We ran r2SCAN molecular dynamics on the recoil ejection of Ir from the surface of adsorbate-free Ir(111) (PKA: outermost Ir, 9 Ir-Ir bonds to the surface, recoil energy 12.25 eV at polar angle 25° from the outward normal, random unblocked azimuth, 0.76 nm² cell, 0 K, single MD trajectory) and found that its kinetic energy of the iridium atom's motion normal to the surface at 18.33 fs into the trajectory is 9.09 eV, its kinetic energy of the iridium atom's motion normal to the surface at 34.98 fs into the trajectory is 8.18 eV, its kinetic energy of the iridium atom's motion normal to the surface at 52.63 fs into the trajectory is 7.09 eV, its kinetic energy of the iridium atom's motion normal to the surface at 71.57 fs into the trajectory is 5.59 eV, its kinetic energy of the iridium atom's motion normal to the surface at 95.93 fs into the trajectory is 3.81 eV and its kinetic energy of the iridium atom's motion normal to the surface at 123.13 fs into the trajectory is 2.37 eV.